First-principles data

PBEsol run on jadeite (NaAlSi2O6) in #15, neutral Si vacancy (VSi), 40-atom cell finished: total magnetization of the cell = 4 μB
LDA run on α-NaAlO2 in #166, neutral Al vacancy (VAl), under +1.2% of biaxial strain in the (0001) plane (on the ordered crystal's own axes), 28-atom cell finished: total magnetization of the cell = 3 μB, largest local magnetic moment (spin contribution) = 0.331 μB
PBE run on ordered Cd0.5Zn0.5O in #8, neutral Zn vacancy (VZn) (site 3 of 3), 36-atom cell (remark: doubtful: the moment doesn't fit the electron count, so bands are partly filled on this k-mesh) finished: total magnetization of the cell = 1.744 μB, largest local magnetic moment (spin contribution) = 0.231 μB
PBE run on BaZrO3 in I4/mcm, N substituting for O (site 1 of 2), 1 in 18 (remark: doubtful) finished: total magnetization of the cell = 1.001 μB, largest local magnetic moment (spin contribution) = 0.470 μB